Simulation summary

Fe7GaN2 (Fm-3m)
functional: DFT (r2SCAN)
log moment slope with log volume: 0.41
hydrostatic bulk modulus: 208 GPa

VMnSi4 (C2/m)
functional: DFT (r2SCAN)
site moments (V): -0.12 μB
site moments (Mn): 1.03 μB

Ba8NSe3S3 (R-3m)
functional: r2SCAN+rVV10
log moment slope with log volume: 0.45
hydrostatic bulk modulus: 40.0 GPa

Cu2C2N3H2Cl2 (Imma)
functional: DFT (r2SCAN)
permittivity at 633 nm (ε1): 3.3
permittivity at 633 nm (ε2): 0.07

TaZnGaAl (I-4m2)
functional: DFT (r2SCAN)
shear modulus: 92.5 GPa
Young's modulus: 227 GPa
Poisson ratio: 0.23
density: 9.26 g/cm³
hydrostatic bulk modulus: 138 GPa
universal anisotropy index: 0.70

KNa2AgO2 (Pnnm)
functional: hybrid DFT (HSE06)
calculated band gap: 3.2 eV

Ba3Te4O11 (P-1)
functional: DFT (r2SCAN)
mean electron mass: 2.80 electron masses

Sr4Pt2Ag (R-3m)
functional: DFT (r2SCAN)
reflectance (450 nm): 36 %
reflectance (550 nm): 50 %
reflectance (633 nm): 51 %
reflectance (650 nm): 48 %

TiTaB4 (I-4m2)
functional: DFT (r2SCAN)
absorption of a small sphere in water (400 to 700 nm): 20 μm²/μm³
absorption of a small sphere in water (700 to 1350 nm): 3.9 μm²/μm³

KEuPdO3 (C2/m), 151Eu Mössbauer spectrum
functional: DFT (r2SCAN)
isomer shift against EuF3 (Eu): -0.4 mm/s

Co2Al2Si (P-3m1)
functional: DFT (r2SCAN)
interband ε2 (0.5 eV): 27
interband ε2 (0.75 eV): 21
interband ε2 (1 eV): 11
interband ε2 (1.25 eV): 11
interband ε2 (1.5 eV): 14
interband ε2 (2 eV): 11

Mg2ScHf3N6 (C2/m)
functional: DFT (r2SCAN)
resistivity times mean free path along worst axis: 31.7 ×10⁻¹⁶ Ω m²

C13H19ClO4 (P21)
functional: r2SCAN+rVV10
mean Bader charge (C): 0.30 e
mean Bader charge (H): 0.04 e
mean Bader charge (O): -1.11 e
mean Bader charge (Cl): -0.31 e

BaPt4Zn6 (P-6m2)
functional: DFT (r2SCAN)
volume: 18 Å³ per atom

PbCd2Cl6 (P-31m)
functional: r2SCAN+rVV10
quadrupole coupling size (Cl): 18.5 MHz
highest NQR line (Cl): 9.46 MHz

Ca2Pt3Sn (R-3m)
functional: DFT (r2SCAN)
remark: metallic, and in good metals electrons carry most of the heat
electronic thermal conductivity by Wiedemann Franz at 300 K: 44 W/(m K)
bulk over shear modulus: 2.44
longitudinal sound speed: 4.14 km/s
transverse sound speed: 2.13 km/s
mean sound speed: 2.39 km/s
Debye temperature: 262 K
minimum lattice thermal conductivity: 0.64 W/(m K)